Simulation summary

VAu3 (P4/nmm, #129) was studied in GGA-PBEsol, where its calculated electronic band gap equals 0.00 eV.
Ni6InSb (P-6m2, #187) was studied in GGA-PBEsol, where its near-Fermi-level density of states (DOS, window half-width ≈ 0.4 eV) equals 0.889 states/eV per atom, its polycrystalline shear modulus in the Voigt-Reuss-Hill approximation equals 72.48 GPa, its isotropic Young's modulus in the Voigt–Reuss–Hill (VRH) scheme equals 192.6 GPa, its highest Gamma-point phonon wavenumber of the calculated cell equals 272.1 cm-1, its mixing energy relative to Ni3In and Ni3Sb in the P63/mmc structure equals -24.04 meV atom⁻¹ and its Poisson's ratio (Hill) equals 0.329.